DFT results

| Compound | Symmetry | System | Theory | Cell volume per atom [Å³ per atom] |
|---|---|---|---|---|
| Sc2InGaN4 | R3m | +0.8% uniaxial strain along [0001] | GGA-PBEsol | 11.1 |
| Zn3Cd2S2Se3 | R3m | (11-20) in-plane biaxial strain of -1% | Stillinger-Weber (force field) | 23.2 |
| Sn3Si6C | Imm2 | under 1 GPa pressure | HSE06 hybrid DFT | 21.4 |
| BaBi2O4 | C2/m | +1.2% biaxial strain in the (100) plane | r2SCAN+D3(BJ) | 19.5 |